Calculations on neutral H at an interstitial site (H_{i}) in silver copper tin telluride Ag2CuSnTe4 [I-42m] (32-atom cell) with LDA yield a density of states N(E) averaged over approximately EF ± 0.4 eV of 0.371 states/eV per atom. Calculations on a neutral Ni vacancy (VNi) (6-fold site) in gold nickel telluride AuNi5Te8 [I-4m2] (28-atom cell) with PBEsol yield a density of states N(E) averaged over approximately EF ± 0.4 eV of 0.620 states/eV per atom.